First-principles data

vdW-DF run on Sb2Ge2S5, 2D sheet finished: ionization potential = 5.7 eV
PBEsol run on Bi2Se3, sheet finished: ionization potential = 5.6 eV
LDA run on ordered GeS0.5Se0.5, 2D sheet, +1% equibiaxial in-plane strain finished: ionization potential = 4.7 eV
optB86b-vdW run on SnGeBi4Te8, sheet, +2% uniaxial strain in its plane, at right angles to a shortest lattice vector, other dimensions held (remark: doubtful) finished: ionization potential = 5.3 eV
LDA run on PtSe2 (platinum diselenide), 2D sheet, +2% in-plane uniaxial strain perpendicular to the shortest lattice vector finished: ionization potential = 5.9 eV
LDA run on Sc2SeTe2, 2D sheet (remark: doubtful) finished: ionization potential = 5.4 eV
HSE06@PBE run on GeSb2SeTe3, 2D sheet (remark: doubtful) finished: ionization potential = 4.7 eV
HSE06@PBE run on Bi2S3 (bismuth trisulfide), 2D sheet finished: ionization potential = 6.9 eV
HSE06@PBE run on GaS (gallium(II) sulfide), 2D sheet, uniaxially strained in-plane by +1.5%, normal to a shortest lattice vector, remaining dimensions unchanged finished: ionization potential = 6.8 eV
HSE06 run on MoSe2 (molybdenum diselenide), 2D sheet, constrained to the MoS2 lattice finished: ionization potential = 5.6 eV
HSE06@PBE run on BiGaSe2Te, sheet (remark: doubtful) finished: ionization potential = 5.9 eV
HSE06@PBE run on WMoTe4, sheet, +1.6% biaxial strain in its plane (remark: doubtful: the k-points may have missed a band edge, or a crossing of bands) finished: ionization potential = 5.0 eV